First-principles data

At the PET-OMat-S (machine-learned potential) level, orthorhombic PtNiGeSi (space group Pmn21) shows a lowest optical-branch frequency at the BZ center (negative for an imaginary mode) of 67.60 cm-1. At the SevenNet-0 (machine-learned potential) level, GePbO2 (space group P4mm) (at 3 GPa) shows a volume of 16 A^3/atom. At the GGA-PBE level, monoclinic Na5LiF6 (space group C2/m) (-0.5% uniaxial strain along [100]) shows a volume of 12 A^3/atom. According to GGA-PBEsol, tetragonal ordered MgGe0.5Si0.5N2 (space group I-4) (at 2.5 GPa) has a volume of 11 A^3/atom.